one rhodium atom on an unsupported 1T-phase SnS₂ monolayer with one sulfur vacancy on the upper side; HSE06+rVV10 on r2SCAN+rVV10 geometries (remark: not checked against measurements; a trap on the path costs more to leave; from below, a trap on the path costs more to leave); penetration barrier from above, relative to the landing site 1.00 eV; through-layer migration barrier for an atom landing on the lower face, relative to its landing site 0.90 eV
one Cu atom on a free-standing trigonal-prismatic (1H) TaS₂ monolayer missing one S atom from its upper face; r2SCAN+rVV10 on rev-vdW-DF2 geometries (remark: not checked against measurements; noisy, as this method makes the sheet falsely magnetic); penetration barrier from above, relative to the landing site 2.61 eV; through-layer migration barrier for an atom landing on the lower face, relative to its landing site 2.43 eV
one Sb atom on free-standing pristine monolayer 1T-HfS2; rev-vdW-DF2 on r2SCAN+rVV10 geometries (remark: not checked against measurements; may not be converged); barrier to cross the sheet from its landing position 3.34 eV
one Li atom on free-standing monolayer 1H-MoS2 with Nb in place of one Mo; rev-vdW-DF2 on r2SCAN+rVV10 geometries (remark: not checked against measurements); barrier to cross the sheet from its landing position 5.58 eV